Calculated properties

With rVV10, we obtain for C12H12Cl4N2Pd (#2) a formation energy of -0.26 eV per atom.

With rVV10, we obtain for C50H48N6S2 (#2) a formation energy of -0.04 eV per atom.

With rVV10, we obtain for V2Pt2S6TeSe (#1) (ferromagnetic order) a formation energy of -0.59 eV per atom.

Calculations on IrNi3Ge2Si2 (#6) with MACE-MPA-0 (machine-learned potential) yield a formation energy of -0.43 eV per atom.

With optPBE-vdW, we obtain for Cs2La2SSe3 (P3m1) a formation energy of -1.95 eV per atom.

With hybrid DFT (HSE06), we obtain for InSnO3 (#162) a formation energy of -1.47 eV per atom.

With DFT (LDA), we obtain for PtSe2 (#194) (remark: doubtful: it includes the strain energy of another functional's geometry) a formation energy of 0.00 eV per atom.

Calculations on Hf3ZrP4O2 (#38) with DFT-PBEsol yield a formation energy of -1.52 eV per atom.

With PET-MAD-S 1.6 (machine-learned potential), we obtain for Pb2SnSiSb4 (#82) a formation energy of 0.18 eV per atom.

Calculations on CdMg2ZnS4 (P3m1) (P3m1 order with 30% unlike pairs) with DFT-PBEsol yield a formation energy of -1.06 eV per atom.

With r2SCAN+rVV10, we obtain for CaB2F8 (P-3m1) a formation energy of -3.44 eV per atom.

With DFT-PBEsol, we obtain for Sc3CoCd (#194) a formation energy of -0.22 eV per atom.